DFT results

Formula  Symmetry  Method  Result
LaMn4Si2  Cmmm  r2SCAN meta-GGA  net moment 0.00 μB per atom
Al3 Hf3 N1  Fd-3m, cubic  r2SCAN meta-GGA  interband ε2 (3 eV) 15; interband ε2 (5 eV) 11